First-principles data

r²SCAN gives CdZn<sub>3</sub>O<sub>4</sub> (P3m1) a c<sub>V</sub>(298 K) of 0.438 J g⁻¹ K⁻¹.